First-principles data

At the r²SCAN level, La2Ni4PSi3 (space group #99) shows a formation energy from the elements of -0.86 eV/atom.
At the r²SCAN level, Ga10GeO20Sr3 (space group #12) shows a formation energy from the elements of -2.31 eV/atom.
According to r²SCAN, Cu5Pd (space group #12) has a formation energy from the elements of -0.06 eV/atom.
At the r²SCAN level, Ca2MgScS4 (space group P2/m) shows a formation energy from the elements of -2.12 eV/atom.
According to r²SCAN, AuCa2Ga3Pd4 (space group #115) has a formation energy from the elements of -0.71 eV/atom.
According to r²SCAN, U2Ni2Sn (space group P4/mbm) has a formation energy from the elements of -0.27 eV/atom.
According to r²SCAN, Fe3MoV4 (space group #47) has a formation energy from the elements of -0.06 eV/atom.
According to r²SCAN, CaMo6Se4S4 (space group P1) has a formation energy from the elements of -0.94 eV/atom.
According to r2SCAN+rVV10, C10H8Cl2N2S2Sn (space group #15) has a formation energy from the elements of -0.15 eV/atom.
At the r2SCAN+rVV10 level, GeSe4Sr3 (space group #31) shows a formation energy from the elements of -1.81 eV/atom.
At the r²SCAN level, MoN8Na4Pu3 (space group #8) shows a formation energy from the elements of -0.84 eV/atom.
According to r2SCAN+rVV10, Fe3SeTe2 (space group #35) has a formation energy from the elements of -0.20 eV/atom.
At the r2SCAN+U level, Cr4O7 (space group #2) shows a formation energy from the elements of -2.20 eV/atom.
According to r²SCAN, CoHfNiZn (space group #216) has a formation energy from the elements of -0.35 eV/atom.
At the r²SCAN level, K3NdO7Si2 (space group #193) shows a formation energy from the elements of -2.89 eV/atom.
According to r²SCAN, K3NaO6S2 (space group #164) has a formation energy from the elements of -1.87 eV/atom.
According to r2SCAN+rVV10, Sb3ScSr3 (space group #14) has a formation energy from the elements of -1.22 eV/atom.
According to r²SCAN, Ag11In9 (space group #10) has a formation energy from the elements of -0.05 eV/atom.
At the r2SCAN+rVV10 level, Cl8Cu2RbSn (space group #2) shows a formation energy from the elements of -1.21 eV/atom.
According to r2SCAN+rVV10, C6H9N15O4 (space group P-1) has a formation energy from the elements of -0.03 eV/atom.
At the r²SCAN level, CaEuO8V2 (space group #119) shows a formation energy from the elements of -2.76 eV/atom.
At the r²SCAN level, As3La2MgNi4 (space group #115) shows a formation energy from the elements of -0.81 eV/atom.
According to r²SCAN, BaLaPt2 (space group #166) has a formation energy from the elements of -1.02 eV/atom.
According to r²SCAN, Ni2Sc4Zn5 (space group #10) has a formation energy from the elements of -0.37 eV/atom.
At the r²SCAN level, PSn3Y5 (space group #193) shows a formation energy from the elements of -1.12 eV/atom.
At the r²SCAN level, Ca2Si6Sr (space group #12) shows a formation energy from the elements of -0.41 eV/atom.
According to r2SCAN+U, Ca2F6Mn (space group #136) has a formation energy from the elements of -3.76 eV/atom.
At the r2SCAN+rVV10 level, Br6CsNaTc (space group #163) shows a formation energy from the elements of -1.16 eV/atom.
At the r²SCAN level, In2Pd3Se2 (space group #166) shows a formation energy from the elements of -0.50 eV/atom.
According to r2SCAN+rVV10, CeSeTe (space group #71) has a formation energy from the elements of -1.75 eV/atom.
According to r2SCAN+U, Mn3Ti(PO4)4 (space group Pm) has a formation energy from the elements of -2.49 eV/atom.
According to r²SCAN, Pd4PtAg3 (space group C2/m) has a formation energy from the elements of -0.04 eV/atom.